DFT results

compound & system & theory & remark & initial-state Hf 4f BE shift due to the defect for the atom with the highest of 3 distinct values 3.5 Å from its center [eV] & initial-state O 1s XPS shift produced by the defect at a single atomic site 3.5 Å from its center [eV] & initial-state Mo 3d XPS shift produced by the defect at a single atomic site 3.6 Å from its center [eV] \\
\hline
monoclinic HfO2(010) between Mo(110) electrodes with 5.6 more O per nm² & Y on Hf's site (3.0 Å into the monoclinic HfO2(010) from the electrode's outer plane; nearest its centre are Y at 0.0 Å, O at 2.2 Å and O at 2.2 Å) in a stack & PBEsol on r2SCAN geometries & atoms' shifts narrowly missed their lab check; one small model of the interface; atoms move off their sites & 0.04 & -0.12 & -0.20 \\